Computed values

[r2SCAN+rVV10] hydroxylated (111) surface of bixbyite-type In2O3 with a bridging OH coverage of 3.4 nm⁻², In atom (in C2H6InO3; bonded to 2 C, and to 2 O of the surface) of the adsorbed product of the step O-InMe2* + O3 → O-InMe(CH2-OOOH)* (earlier: InMe3 binds at O-H and loses Me as CH4), coverage 0.56 per nm² (remark: the product may have lower forms): distance from In to its nearest bonded C neighbour = 2.16 Å, distance from In to its farthest bonded C neighbor = 2.20 Å, min. In-O bond length (to surface) = 2.12 Å, length of the longest bond from indium to surface oxygen = 2.16 Å, height above the topmost non-hydrogen atom of the adsorbate-free surface = 1.6 Å